1. BaF2(111) [Fm-3m] on Si(111) [Fd-3m]: r²SCAN+rVV10 with HSE06 band edges valence offset (film less substrate) -6.17 eV, conduction offset (film less substrate) 1.55 eV
2. Ta2C(0001) [P-3m1] on AlN(0001)A [P63mc], lattice match 2: r²SCAN+rVV10 shortest distance across 2.07 Å, interface dipole 0.102 eV
3. LiCl(100) [Fm-3m] on LiZnN(110) [F-43m]: r²SCAN+rVV10 with HSE06 band edges valence offset (film less substrate) -3.15 eV, conduction offset (film less substrate) 2.85 eV
4. Os(0001) deposited on Ta-terminated tungsten carbide-type TaN(10−12): r²SCAN+rVV10 work of separation 4.99 J/m², work of adhesion (at most twice the metal's surface energy) 4.99 J/m², contact angle 68.4 degrees, spacing 1.79 Å
5. CuI(110) [F-43m] on KDyS2(10-14) [R-3m]: r²SCAN+rVV10 with HSE06 band edges (remark: 4f levels left out) valence offset (film less substrate) 1.44 eV, conduction offset (film less substrate) 0.838 eV
6. NaBr(110) [Fm-3m] on CuAlTe2(110) [I-42d]: r²SCAN+rVV10 with HSE06 band edges valence offset (film less substrate) -3.16 eV, conduction offset (film less substrate) 0.0667 eV
7. ZrH2(101) [I4/mmm] on MgO(100) [Fm-3m]: r²SCAN+rVV10 (remark: this method failed a lab check: work of separation) work of separation 1.01 J/m²
8. AgTaF6(001) [P42/mcm] on In2O3(100) [Ia-3]: r²SCAN+rVV10 with HSE06 band edges valence offset (film less substrate) -0.536 eV, conduction offset (film less substrate) 2.06 eV
9. AlScO3 (No. 194): DFT (r2SCAN) shear modulus 112 GPa, Young's modulus 285 GPa; vs measured: AlScO3 (perovskite, Pnma): shear modulus 140 GPa (isotropic aggregate)
10. amorphous Al2Si2O7 on 4H-SiC: r²SCAN with hybrid band edges (remark: a learned potential made the glass; this method failed a lab check: barrier for electrons) electron barrier 1.87 eV
11. ZrGe3 (No. 63): DFT (r2SCAN) energy of formation -0.37 eV/atom
12. Fm-3m Al(111) on P3121 GaPO4(10-12), fit 2: r²SCAN+rVV10 (remark: this method failed a lab check: work of separation) work of separation 1.68 J/m²
13. P63/mmc WSe2(0001) on I4/mmm CaO2(001): r²SCAN+rVV10 with HSE06 band edges valence offset (film less substrate) 1.65 eV, conduction offset (film less substrate) -2.04 eV
14. rock salt HfC (No. 225): DFT (r2SCAN) shear modulus 195 GPa, Young's modulus 463 GPa; vs measured: shear modulus 179 GPa (rock salt), Young's modulus 464 GPa
15. InGaAs (43.75% In)–Al0.375Ga0.625As0.6875Sb0.3125 heterointerface grown on GaAs(001): HSE06+SOC electron barrier from the first layer into the second 0.671 eV, hole barrier from the first layer into the second -0.131 eV, computed first layer's gap 0.784 eV, computed second layer's gap 1.32 eV
16. P4/nmm PbBrF(001) on F-43m ZnTe(100), fit 2: r²SCAN+rVV10 with HSE06 band edges valence offset (film less substrate) -2.43 eV, conduction offset (film less substrate) -1.20 eV
17. PbTiO3–NaTa0.5Sb0.5O3 heterointerface grown on NaTa0.5Sb0.5O3(001): a dielectric-dependent hybrid+SOC hole barrier from the first layer into the second 2.02 eV, computed first layer's gap 2.29 eV, computed second layer's gap 5.51 eV
18. SnNb3P2 (No. 187): DFT (r2SCAN) energy of formation -0.73 eV/atom
19. Ge–GaAsSb (12.5% Sb) heterointerface grown on GaAs(110): HSE06+SOC hole barrier from the first layer into the second 0.366 eV, computed first layer's gap 0.711 eV, computed second layer's gap 1.07 eV
20. Pnma CaZrO3(001) on Pnma YScO3(001): r²SCAN+rVV10 work of separation 3.22 J/m², shortest distance across 2.08 Å, interface dipole -0.116 eV
21. BAs(110) [F-43m] on Sc2O3(110) [Ia-3]: r²SCAN+rVV10 work of separation 1.82 J/m², shortest distance across 1.47 Å, interface dipole 3.43 eV
22. SnSe(100) [Pnma] on Al2O3(0001) [R-3c]: r²SCAN+rVV10 work of separation 0.745 J/m², shortest distance across 2.44 Å, interface dipole 0.727 eV
23. ZrRu(100) [Pm-3m] on GaN(10-10) [P63mc]: r²SCAN+rVV10 (remark: this method failed a lab check: work of separation) work of separation 3.13 J/m²
24. Cu2MgSiS4(010) [Pmn21] on V2O5(001) [P21/m]: r²SCAN+rVV10 work of separation 0.366 J/m², shortest distance across 1.94 Å, interface dipole -2.04 eV